| Crystal | Symmetry | Functional | Density of states at the Fermi level with spin-orbit coupling [per eV per atom] |
|---|---|---|---|
| PdRhTe | Pnma, #62 | r²SCAN | 0.53 |
| Ti<sub>2</sub>VAu | P4<sub>2</sub>/mmc, #131 | r²SCAN | 0.71 |
| Ni<sub>6</sub>SiSb | P4/mmm, #123 | r²SCAN | 0.46 |
| GdNi<sub>2</sub>Hg | Pmma, #51 | r²SCAN | 0.67 |
| SrCaAgTe3 | Cmcm | r2SCAN+rVV10 | 0.53 |
| La<sub>2</sub>AuGe<sub>3</sub> | Fmmm, #69 | r²SCAN | 0.34 |
| BaRhIrGa<sub>2</sub> | P4/nmm, #129 | r²SCAN | 0.39 |
| Ni<sub>6</sub>ZnSb | P-6m2, #187 | r²SCAN | 0.64 |